Simulation summary

Compound, System, Theory, Remark, Oxygen-17 quadrupolar coupling C_Q [MHz]
amorphous InGaZnO4, "O atom (bonded to 1 In, 1 Ga and 1 Zn; to 2 Ga and 1 Zn without the defect; 3.05 Å from the defect) at an O vacancy holding one H (charge -1; as H on metal; the missing O was bonded to 1 In, 2 Ga and 1 Zn; nearest metals Ga at 1.8 Å, Ga at 2.1 Å, In at 2.3 Å, Zn at 2.4 Å and In at 3.7 Å)", LAK on r2SCAN geometries, "such values missed their lab check; a learned potential made the glass; metals trap two of the electrons, and in HSE06 such forms are almost never as stable as charge +1", -4.64